Simulation summary

Compound & Symmetry & Case & Theory & Remark & Result \\
\hline
Cd5HgSSe5 & R3 & Al substituting for Cd (site 2 of 3), 1 in 10 & HSE & - & computed maximum gap around the Fermi energy 1.122 eV; computed E_LUMO − E_HOMO 0.000 eV \\
Mo3Nb2Ta & Amm2 & (010) surface plane, 9.6 Å film & r2SCAN+SOC & doubtful: it includes the strain energy of another functional's geometry & surface energy σ 3.25 J/m^2 \\